Computed values

Task: estimate the DD-PBE0 on HSE06 geometries result for the Sc_Hf-Hᵢ associate in monoclinic hafnium dioxide (charge -1, spin 1/2, about C1 symmetry, nucleus: Hf with 7 O at 2.09 to 2.24 Å and 1 H at 2.35 Å, with the most spin) (remark: this charge is never the stable one).
Answer: integrated spin magnetization in the atom's Voronoi volume 0.188 electrons

Q: What does PBEsol on HSE06 geometries give for the Ga_Si-Mg_Si associate in 4H-silicon carbide (4H polytype, charge 0, spin 3/2, on the hexagonal site of Si and the quasi-cubic site of Si, about Cs symmetry, nucleus: Si with 4 C at 1.85 to 1.88 Å, 5.02 Å from the atom with the most spin, mean of 2 alike)?
A: The integrated spin magnetization in the atom's Voronoi volume is 0.008 electrons.